Computed values

Crystal & Space group & Case & Method & Work function Φ [eV] \\
\hline
Ti6CO2(0 0 1) surface & No. 58 & 8.9 Å thick film & HSE06 & 2.99 \\